At the RPBE//rev-vdW-DF2 level, detachment of acac from SiH3 in SiH3OC(CH3)(CHC(CH3)(O))* on Mo(110), with both fragments remaining adsorbed (acac: acetylacetonate) (remark: not checked against measurements; a lower, chelated state may have been missed) shows a ΔE_r (each adsorbed species calculated separately) of -0.66 eV.
According to optB88-vdW//r²SCAN+rVV10, the reaction [C6H6N]* + Ru(tmm)(CO)3 → [C6H6N]Ru(tmm)(CO)2* + CO (Ru(tmm)(CO)3 = tricarbonyl(trimethylenemethane)ruthenium) at a full inhibitor layer of aniline (bound by aniline → C6H6N* + H*; 1.4 per nm²), less one molecule per cell, on dried a-SiO2 with strained, exposed Si sites and 1.4 free OH/nm² (surface cell area 1.45 nm²) (remark: not checked against measurements; one patch of a glass that a learned potential made; the slab has a lower form) has a reaction energy to the adsorbed products, relative to the separated reactants of 1.10 eV.
According to r²SCAN+rVV10, the reaction Si-H* + MoO2Br2 → Si-(MoO2Br2·H)* on 2×1-reconstructed Si(100) with both atoms of each dimer terminated by one H apiece (surface cell area 1.18 nm²) (remark: not checked against measurements) has a reaction energy to the adsorbed products, relative to the separated reactants of -0.67 eV.
According to rev-vdW-DF2, the reaction MoH2Cp2* → MoH2(Cp)* + (Cp)* on Si-terminated tetragonal MoSi2(112) (remark: this method puts whole depositions too far uphill; the surface itself rearranges) has a ΔE_r (each adsorbed species calculated separately) of -1.40 eV.
According to RPBE//rev-vdW-DF2, the splitting of adsorbed CH2NH2 into adsorbed CHNH2 and one hydrogen adatom on the silicon-terminated (210) face of HfSi (axis lengths b < c < a) (remark: not checked against measurements) has a ΔE_r (each adsorbed species calculated separately) of -0.05 eV.
According to RPBE//r²SCAN+rVV10, the reaction H* + H* → H2(g) (recombinative desorption) at two bonded surface atoms (Ge-H and Ge-H) on H-covered Ge(110) (1.36 nm² cell) (remark: not checked against measurements) has an overall reaction energy, products separated of 0.83 eV, a ΔE_rxn (adsorbed products, before desorption) of 0.87 eV and a desorption energy of the gas-phase product of -0.04 eV.
At the ωB97M-V//r²SCAN+rVV10 level, the reaction N-H* + Ru(tmm)(CO)3 → N-Ru(CO)3(tmm·H)* (Ru(tmm)(CO)3 = tricarbonyl(trimethylenemethane)ruthenium) at a full inhibitor layer of trichloro(propyl)silane (bound by Si(nPr)Cl3 + H* → SiC3H7Cl2* + HCl; 2.6 per nm²) on amorphous Si3N4 film surface with NH2 and NH site densities of 4.3 and 4.3 nm⁻², respectively (surface cell area 1.16 nm²) (remark: not checked against measurements; its edge-sharing tetrahedra may be unusually reactive; one patch of a glass that a learned potential made; the slab has a lower form) shows a reaction energy to the adsorbed products, relative to the separated reactants of 2.06 eV.
At the r²SCAN+rVV10//rev-vdW-DF2 level, the reaction CH3C(CH)CHC(CH3)CH2O* + O* → CH3C(C)CHC(CH3)CH2O* + OH* on the Ru(10-11) surface (remark: not checked against measurements) shows a ΔE_r (each adsorbed species calculated separately) of 0.04 eV.
At the r²SCAN+rVV10//rev-vdW-DF2 level, the reaction Al(MeCp)(CH3)* → Al(CH3)* + (MeCp)* on Al/Sc-terminated Al3Sc(111) (remark: this method puts whole depositions too far uphill) shows a ΔE_r (each adsorbed species calculated separately) of -0.93 eV.
According to RPBE//r²SCAN+rVV10, the etch step (*Ge)2(*GeH)SiH + H(g) → (*Ge)(*GeH)SiH2 + *Ge• (H• breaking the Si-Ge back bond, from the Si side) on Si0.5Ge0.5(100)-(2×1), with one H on each dimer atom (at a site with one Si that starts bonded to H at 1.49, Ge at 2.38, Ge at 2.39 and Ge at 2.45 Å, whose 2.39 Å bond breaks, 1.22 nm² cell) (remark: not checked against measurements; one random arrangement of the alloy) has a relative energy of the product (separated reactants = 0) of -1.15 eV.
At the RPBE//rev-vdW-DF2 level, CH2CH(a) → CH2(a) + CH(a) at the Si-terminated Mo3Si(110) surface (remark: not checked against measurements) shows a ΔE_r (each adsorbed species calculated separately) of 0.45 eV.
According to r²SCAN+rVV10, the etch step SF6(g) → 2 F (each on 1 Ti) + SF4 (on 1 Ti), where the SF4 is held only through its F, with no bond from its S to the surface (SF6 breaking its S-F bond) on unpassivated TiN(100) surface (1.16 nm² supercell) (remark: not checked against measurements) has an energy of reaction, separated reactants to product of -5.77 eV.
At the rev-vdW-DF2 level, the reaction Cu(hfac)(cod)* + H* → Cu(cod)* + Hhfac* on Al-terminated θ-CuAl2(001) (Hhfac: hexafluoroacetylacetone (enol), cod: 1,5-cyclooctadiene, hfac: hexafluoroacetylacetonate) (remark: this method puts whole depositions too far uphill; a bond is so stretched that an adsorbate may be little more than its pieces) shows a ΔE_r (each adsorbed species calculated separately) of -0.83 eV.
At the RPBE//rev-vdW-DF2 level, the reaction CHNH2* → CNH2* + H* on Al-terminated γ-TiAl(110) (remark: not checked against measurements) shows a ΔE_r (each adsorbed species calculated separately) of -0.58 eV.
At the optB88-vdW//r²SCAN+rVV10 level, the reaction C2H5S* → C2H5* + S* at a full inhibitor layer of diethyl sulfide (bound by Et2S → C2H5S* + C2H5*; 2.7 per nm²) on clean W(110) surface (surface cell area 1.48 nm²) (remark: r2SCAN+rVV10 missed its lab check on layers' densities and losses; the products may lie far above their lowest places) shows an energy of reaction to the adsorbed products of -0.82 eV.
At the r²SCAN+rVV10 level, the reaction Hhfac → hfac* + H* (by O-H scission; Hhfac = hexafluoroacetylacetone (enol)) on amorphous Al2O3 surface bearing 7.2 OH groups per nm² (surface cell area 1.11 nm²) (remark: not checked against measurements; one patch of a glass that a learned potential made; the path is probably at a poor site; the slab has a lower form) shows a reaction energy to the adsorbed products, relative to the separated reactants of -1.04 eV.
According to r²SCAN on r²SCAN+rVV10 geometries, the reaction Si-O + HF → Si-F + H-O of one molecule with one Si-O bond in borophosphosilicate glass (BPSG) with 3 B and 2 P atoms per 14 Si atoms (Si28B6P4O75 cell) (single typical site: bond length 1.61 Å, Si under attack with 4 O neighbors, departing O with 2 Si neighbors and a bond angle of 150°) (remark: the same calculation in r2SCAN+rVV10 missed its lab check on reaction energies; the glass is a bond-switching model) has a reaction energy ΔE referenced to the isolated molecule and the bare glass, negative if favorable of 0.18 eV.
According to HSE06-D3(BJ)//r²SCAN+rVV10, the reaction Bi (adatom) + Sb (top layer) → Bi (top layer) + Sb (adatom) (an adatom's exchange into the top layer) on clean (110) surface of GaSb (1.58 nm² supercell) (remark: not checked against measurements) has a reaction energy ΔE of 0.26 eV.
At the ωB97M-V//r²SCAN+rVV10 level, the reaction O-H* + Hf(MeCp)2Me(OMe) → O-Hf(MeCp)2Me* + MeOH (Hf(MeCp)2Me(OMe) = methoxo(methyl)bis(methylcyclopentadienyl)hafnium) at a full inhibitor layer of acetylacetone (enol) (bound by Hacac + OH* → C5H7O2* + H2O; 3.3 per nm²) on amorphous HfO2 surface bearing 6.7 OH groups per nm² (surface cell area 1.19 nm²) (remark: not checked against measurements; a spectator ligand has slipped on or left its metal; a surface atom is drawn up, over an unknown barrier; one patch of a glass that a learned potential made) shows a reaction energy to the adsorbed products, relative to the separated reactants of 1.90 eV and a ΔE_rxn (separated reactants → separated products) of 3.01 eV.
According to optB88-vdW//rev-vdW-DF2, the reaction Al(N(CH3)2)(EtCp)* → Al(EtCp)* + N(CH3)2* on Al/Co-terminated CoAl(110) (remark: this method puts whole depositions too far uphill) has a ΔE_r (each adsorbed species calculated separately) of 0.00 eV.
At the optB88-vdW//rev-vdW-DF2 level, splitting of CHNH* into CH* + NH* on the mixed cobalt/silicon-terminated CoSi2(110) surface (remark: not checked against measurements) shows a ΔE_r (each adsorbed species calculated separately) of -0.49 eV.
At the optB88-vdW//rev-vdW-DF2 level, Al(CH3CH(CH2)CH3)2* + TaCl5* → Al(CH3CH(CH2)CH3)2Cl* + TaCl4* on the Al-terminated Al3Ta(110) surface (remark: this method puts whole depositions too far uphill; a pose with a barely broken bond is lower; the program warned about an electronic state) shows a ΔE_r (each adsorbed species calculated separately) of -1.29 eV.
According to optB88-vdW//rev-vdW-DF2, the reaction cyclo[CH(SiCl2)CHCHCHCH]* → cyclo[CH(SiCl)CHCHCHCH]* + Cl* on Si-terminated TiSi(210) (axes b < c < a) (remark: not checked against measurements) has a ΔE_r (each adsorbed species calculated separately) of -0.10 eV.
At the r²SCAN+rVV10 level, the reaction HfCl4 → HfCl3* + Cl* at a full inhibitor layer of bis(dimethylamino)dimethylsilane (bound by SiMe2(NMe2)2 + H* → SiC4H12N* + C2H7N; 1.9 per nm²) on amorphous RuO2 film on Ru(0001) bearing 3.8 OH/nm² (model of the native oxide on Ru) (surface cell area 1.57 nm²) (remark: not checked against measurements; one patch of a glass that a learned potential made) shows a reaction energy to the adsorbed products, relative to the separated reactants of -1.93 eV.
At the optB88-vdW//rev-vdW-DF2 level, TiHCl3* → TiCl3* + H* on the Al-terminated Al3Ti(110) surface (remark: this method puts whole depositions too far uphill) shows a ΔE_r (each adsorbed species calculated separately) of 0.42 eV.
At the optB88-vdW//rev-vdW-DF2 level, the reaction CH3OH* → CH2OH* + H* on Ir(111) (remark: not checked against measurements) shows a ΔE_r (each adsorbed species calculated separately) of -0.16 eV.
According to rev-vdW-DF2//r²SCAN+rVV10, the etch step *Ti + *F → TiF(g) (the Ti is an adatom, and takes F from the terrace) on Ti(0001) with a terrace F coverage of 0.8 nm⁻² (1.19 nm² supercell) (remark: not checked against measurements; its electronic state is in doubt; r2SCAN+rVV10's magnetism here may be an artefact; the open-shell product is less sure) has an energy of reaction with the products at infinite separation of 4.79 eV and a desorption energy of the volatile product of 4.50 eV.
According to RPBE//rev-vdW-DF2, the reaction HCN(a) → CH(a) + N(a) on RhSi(011) in the MnP structure with Si termination (axes b < a < c) (remark: not checked against measurements) has a ΔE_r (each adsorbed species calculated separately) of 1.39 eV.
At the rev-vdW-DF2 level, the reaction CH3C(O)O* + O* → CH2C(O)O* + OH* on the Cu(111) surface (remark: not checked against measurements) shows a ΔE_r (each adsorbed species calculated separately) of 0.61 eV.
At the optB88-vdW//rev-vdW-DF2 level, the reaction SiH3Cl* → SiH3* + Cl* on Si-terminated TaSi2(10-12) (remark: not checked against measurements) shows a ΔE_r (each adsorbed species calculated separately) of -0.60 eV.
At the rev-vdW-DF2//r²SCAN+rVV10 level, the reaction N-H* + Ru(EtCp)(NC4H4) → N-Ru(EtCp)* + pyrrole (Ru(EtCp)(NC4H4) = (ethylcyclopentadienyl)(pyrrolyl)ruthenium) on AlN(0001) slab in which three of every four top aluminum atoms carry NH2 and the fourth carries NH3 (surface cell area 1.00 nm²) (remark: not checked against measurements; the polar slab has an unscreened field) shows a reaction energy between isolated reactants and isolated products, surface annealed of 0.88 eV.
At the rev-vdW-DF2//r²SCAN+rVV10 level, the reaction [C6H6N]* + Ru(EtCp)2 → EtCp* + [C6H6N]Ru(EtCp)* (Ru(EtCp)2 = bis(ethylcyclopentadienyl)ruthenium) at a full inhibitor layer of aniline (bound by aniline + OH* → C6H6N* + H2O; 2.3 per nm²) on m-ZrO2(-111) hydroxylated with 4.5 bridging OH nm⁻² (surface cell area 1.33 nm²) (remark: not checked against measurements) shows a reaction energy to the adsorbed products, relative to the separated reactants of 1.08 eV.